First-principles data

compound  system  method  remark  result
freestanding ZrO<sub>2</sub> membrane with (001) faces and 3 cation layers, derived from the monoclinic P21/c polymorph  bare surfaces  HSE06 on r2SCAN+rVV10 geometries  not checked against measurements; it may have no barrier to the lower form; only metastable; the k-mesh can miss a band edge  electron affinity (E<sub>vac</sub> − bulk E<sub>C</sub>), higher-E<sub>vac</sub> face 3.17 eV; E<sub>vac</sub> − E<sub>CBM</sub>(bulk) at the face with the lower vacuum level 2.95 eV
free-standing α-PbO<sub>2</sub>-type (Pbcn) TiO<sub>2</sub>(001) slab with 10 cation layers  Miller indices referred to a 4.5 × 5.5 × 4.9 Å cell, clean surface  one-shot HSE06 on r2SCAN+rVV10 orbitals and geometries  not checked against measurements; one-shot gaps come out too wide in this compound; the k-mesh can miss a band edge  electron affinity χ (two-surface average) 3.46 eV; theoretical band gap (counting any surface states) 4.50 eV
freestanding HfO<sub>2</sub> membrane with (001) faces and 6 cation layers, derived from the monoclinic P21/c polymorph  1 H<sub>2</sub>O(ads) per side per cell, cell area 26 Å²  one-shot HSE06 on r2SCAN+rVV10 orbitals and geometries  not checked against measurements; sensitive to the arrangement of H; the k-mesh can miss a band edge  E<sub>ea</sub> relative to the bulk conduction-band edge (mean of both sides) 2.09 eV
Pca2_1 Hf<sub>0.5</sub>Zr<sub>0.5</sub>O<sub>2</sub> (111) slab in vacuum (5 cation layers)  P along c, Hf and Zr ordered on alternate planes, Cl substituted for 1 O per 45 Å² on each face, 2 Cl per O removed  one-shot HSE06 on r2SCAN+rVV10 orbitals and geometries  not checked against measurements; it may have no barrier to the lower form; only metastable; the k-mesh can miss a band edge  EA (bulk band edge, positive polar face) 1.77 eV; electron affinity from the bulk CBM at the negative polar surface 3.97 eV
(010)-oriented freestanding β-Ga<sub>2</sub>O<sub>3</sub> (C2/m) film 9 cation layers thick  Miller indices referred to a 12.2 × 3.0 × 5.8 Å cell, clean surface  one-shot HSE06 on r2SCAN+rVV10 orbitals and geometries  not checked against measurements; the k-mesh can miss a band edge  E<sub>ea</sub> relative to the bulk conduction-band edge (mean of both sides) 4.42 eV
a free-standing (11-20) film of 6 cation layers cut from α (corundum, R-3c) Al2O3  indexed on a 4.8 × 4.8 × 13.0 Å cell, at -2% biaxial strain, bare  r2SCAN+rVV10  not checked against measurements; the k-mesh can miss a band edge  E<sub>ea</sub> relative to the bulk conduction-band edge (mean of both sides) 1.23 eV